Calculated properties

## In2GaN3 (Cmc21), (100) surface, 10.4 Å film
HSE06@PBE results
calculated lowest direct bandgap: 1.290 eV